* Ge₂C (space group P2₁), neutral C-site vacancy (site 2 of 2), 24-atom supercell: GFN1-xTB (tight binding) DOS near EF (about ±0.4 eV) 0.212 states/eV per atom